We ran GW (G₀W₀@HSE06) on Ag2BiSbO4 [C2, No. 5] and found that its calculated Eg^dir is 2.268 eV.